crystal & space group & case & method & remark & result \\
\hline
B2 VRu & Pm-3m & uniaxially strained by +4.5% along [111] & DFT-r2SCAN & - & mean density of states in a window of roughly ±0.2 eV centred on E_F 1.587 states/eV per atom; average band velocity magnitude at E_F 3.069 10⁵ m/s; E_strain 20.43 meV per atom; σ_uniaxial (tensile > 0) 10.56 GPa \\
AuRhCu2 & P4/mmm & - & DFT-HSE06 & doubtful: it relaxed to a cell whose proportions differ from the given one's by over 8% & mean density of states in a window of roughly ±0.2 eV centred on E_F 0.482 states/eV per atom; average band velocity magnitude at E_F 5.464 10⁵ m/s; G_H 47.08 GPa; aggregate Young's modulus Y (VRH) 129.2 GPa; elastic modulus C11 268.8 GPa; elastic modulus C12 75.74 GPa \\
tetragonal LuCoIrGe₂ & I-4m2 & in the unit cell of LaCoIrGe₂ & DFT (LDA) & - & mean density of states in a window of roughly ±0.2 eV centred on E_F 0.509 states/eV per atom \\
monoclinic TiMo₅ & C2/m & - & DFT-PBEsol & - & mean density of states in a window of roughly ±0.2 eV centred on E_F 0.546 states/eV per atom; Drude ħω_p (rms average over x, y and z) 6.508 eV; (ρλ)_avg over directions 8.350 10⁻¹⁶ Ω m² \\
orthorhombic In₄GaP₄Bi & Imm2 & - & DFT-HSE06 & - & mean density of states in a window of roughly ±0.2 eV centred on E_F 0.042 states/eV per atom \\
orthorhombic TaNbGe & Fmmm & uniaxial ε_[001] = +2%, ε_⊥ = 0 & DFT-HSE06 & - & mean density of states in a window of roughly ±0.2 eV centred on E_F 0.490 states/eV per atom; E_strain 7.172 meV per atom; σ_uniaxial (tensile > 0) 6.808 GPa \\
TaVGa & Imma & +1% biaxial strain in the (100) plane, other dimensions held & r2SCAN-L & - & mean density of states in a window of roughly ±0.2 eV centred on E_F 0.736 states/eV per atom \\
orthorhombic Ba₂Au₂Sn & Immm & ε_biax = +3% in the (100) plane & DFT-HSE06 & - & mean density of states in a window of roughly ±0.2 eV centred on E_F 0.294 states/eV per atom; average in-plane stress (tensile positive) 1.338 GPa \\